First-principles data

Ge2SbAsTe5 (space group P3m1), +0.8% biaxial strain in the (0001) plane by rev-vdW-DF2 → strain energy 0.937 meV atom⁻¹, mean in-plane stress (negative in compression) 0.649 GPa
C3Ta2W (space group No. 12), uniaxial strain ε = +1.2% along [010] by PBEsol (remark: doubtful) → strain energy 2.105 meV atom⁻¹
post-perovskite calcium iridate, (001) plane strained biaxially by +0.5% by PET-OMat-S (machine-learned potential) → strain energy 0.640 meV atom⁻¹, mean in-plane stress (negative in compression) 1.721 GPa
Pt3Hg (space group Pm-3m), -0.8% biaxial strain in the (111) plane by PET-OMAD-S (machine-learned potential) → strain energy 1.777 meV atom⁻¹, mean in-plane stress (negative in compression) -2.233 GPa
O4PbRu (space group No. 113), (100) plane strained biaxially by -3% by PBEsol → strain energy 11.51 meV atom⁻¹, mean in-plane stress (negative in compression) -5.152 GPa
CuAu-ordered AlGaAs2 (space group P-4m2), -3% biaxial strain in the (110) plane by r2SCAN → strain energy 16.64 meV atom⁻¹, mean in-plane stress (negative in compression) -4.042 GPa
O9Pb3Ti2Zr (space group No. 99), uniaxial strain ε = +0.8% along [001] by MACE-MPA-0 (machine-learned potential) → strain energy 0.071 meV atom⁻¹, applied uniaxial stress (σ > 0 for tension) 0.202 GPa
AlB3Cr (space group No. 8), (001) plane strained biaxially by -1% by PBE → strain energy 2.883 meV atom⁻¹, mean in-plane stress (negative in compression) -5.086 GPa
kesterite Cu2ZnSnSe4 (space group I-4), +1.5% biaxial strain in the (001) plane by PBEsol → strain energy 2.221 meV atom⁻¹, mean in-plane stress (negative in compression) 1.044 GPa
Sb2STe2, sheet, -1.2% biaxial strain in its plane by PET-OMAD-S (machine-learned potential) → strain energy 1.311 meV atom⁻¹, average in-plane stress (tensile positive) -0.620 N/m
cubic BaTiO3 (space group Pm-3m), -1.6% biaxial strain in the (001) plane by revPBE → strain energy 6.257 meV atom⁻¹, mean in-plane stress (negative in compression) -5.030 GPa
zinc-blende germanium carbide (space group No. 216), (110)-plane biaxial strain: -2.25%, cell clamped out of plane by PET-OMAD-S (machine-learned potential) → strain energy 18.15 meV atom⁻¹, mean in-plane stress (negative in compression) -11.44 GPa
ordered Pb4CdS2.5Te2.5 (space group No. 8), uniaxial strain ε = +2% along [100] by PBE → strain energy 1.665 meV atom⁻¹, applied uniaxial stress (σ > 0 for tension) 0.864 GPa
ordered In0.5Ga0.5Sb (space group No. 156), +2% [1-100] uniaxial strain, lateral dimensions fixed by PBE → strain energy 2.781 meV atom⁻¹, applied uniaxial stress (σ > 0 for tension) 1.376 GPa
SiC (space group P63mc), +0.8% biaxial strain in the (0001) plane by Tersoff (force field) → strain energy 2.411 meV atom⁻¹, mean in-plane stress (negative in compression) 4.716 GPa
Zr3S4 (space group Cmmm), +3% biaxial strain in the (100) plane by PET-OMat-S (machine-learned potential) → strain energy 17.88 meV atom⁻¹, mean in-plane stress (negative in compression) 4.614 GPa
ordered Si0.5Ge0.5 (space group No. 119), (001)-plane biaxial strain: -2.4%, cell clamped out of plane by PET-OMAD-S (machine-learned potential) → strain energy 14.25 meV atom⁻¹, mean in-plane stress (negative in compression) -4.721 GPa
TaSF2 (space group P4/mmm), +1% biaxial strain in the (001) plane by PET-MAD-S 1.6 (machine-learned potential) → strain energy 3.161 meV atom⁻¹, mean in-plane stress (negative in compression) 2.566 GPa
Bi2MgNi2Ti (space group No. 160), (0001) plane strained biaxially by -1% by PBEsol → strain energy 2.333 meV atom⁻¹, mean in-plane stress (negative in compression) -1.913 GPa
Sc2Ge2Te5 (space group P-3m1), -1.6% biaxial strain in the (10-10) plane by LDA → strain energy 3.940 meV atom⁻¹, mean in-plane stress (negative in compression) -1.509 GPa
ordered Hf0.25Zr0.25Ti0.5O2 (space group No. 21), (100) plane strained biaxially by -1% by CHGNet 0.3.0 (machine-learned potential) → strain energy 1.207 meV atom⁻¹, mean in-plane stress (negative in compression) -1.448 GPa
palladium disulfide (space group No. 61), uniaxial strain ε = -3% along [001] by PBE+D3(BJ) (remark: doubtful: the k-mesh, or the interpolation on it, may be too coarse) → strain energy 1.631 meV atom⁻¹, applied uniaxial stress (σ > 0 for tension) -0.930 GPa
AsGaSe2Te, nanosheet, in-plane ε_xx = ε_yy = +3% by PBEsol → strain energy 12.52 meV atom⁻¹, average in-plane stress (tensile positive) 2.716 N/m
ordered Mg0.5Zn0.5S (space group No. 8), (001) plane strained biaxially by -1.2% by r2SCAN → strain energy 2.505 meV atom⁻¹, mean in-plane stress (negative in compression) -1.565 GPa
MnFe3 (space group Pmm2), +0.8% biaxial strain in the (010) plane by PET-OMat-S (machine-learned potential) → strain energy 2.047 meV atom⁻¹, mean in-plane stress (negative in compression) 3.754 GPa
tetragonal SrTiO3 (space group I4/mcm), -1% uniaxial strain along [001] by PBEsol → strain energy 1.075 meV atom⁻¹, applied uniaxial stress (σ > 0 for tension) -2.881 GPa
lead titanate (space group No. 38), (001) plane strained biaxially by -2% by PBE → strain energy 9.834 meV atom⁻¹, mean in-plane stress (negative in compression) -6.209 GPa
ordered In0.5Ga0.25Al0.25N (space group No. 7), (001) plane strained biaxially by +0.8% by GFN1-xTB (tight binding) → strain energy 0.999 meV atom⁻¹, mean in-plane stress (negative in compression) 1.336 GPa
ordered MoSe0.5S1.5, nanosheet, +1.6% uniaxial strain along the shortest lattice vector, other dimensions fixed by PBEsol → strain energy 2.749 meV atom⁻¹, uniaxial stress as force per unit width (positive for tension) 2.027 N/m
O5WZr (space group No. 6), (100) plane strained biaxially by -4.5% by PET-MAD-S 1.6 (machine-learned potential) → strain energy 40.93 meV atom⁻¹, mean in-plane stress (negative in compression) -10.37 GPa
rock-salt LiCl (space group Fm-3m), +1.6% uniaxial strain along [001] by PBEsol → strain energy 0.571 meV atom⁻¹, applied uniaxial stress (σ > 0 for tension) 0.790 GPa
ordered In0.5Ga0.5As0.5Sb0.5 (space group No. 156), +3% shear, axes [0001] and [1-100] by optB88-vdW → strain energy 1.659 meV atom⁻¹, shear stress component 0.601 GPa